{"formula": "low-density a-InGaZnO4 (ρ = 4.75 g/cm³)", "case": "Zn atom (bonded to 4 O; to 3 O without the defect; 3.29 Å from the defect) at an O vacancy (charge +2; the missing O was bonded to 1 In and 2 Ga; nearest metals In at 2.5 Å, Ga at 2.6 Å, Ga at 2.8 Å, Zn at 3.3 Å and Zn at 3.3 Å)", "xc": "r2SCAN", "remark": "not checked against measurements; a learned potential made the glass; without the cell's charged background, about 0.2 eV higher per unit of positive charge; with the core hole its sign may differ", "initial-state contribution to the Zn 1s binding energy shift from the average over Zn atoms in the defect-free film [eV]": 0.50, "initial-state zinc 1s core-electron binding energy minus that of the same atom without the defect [eV]": -0.24}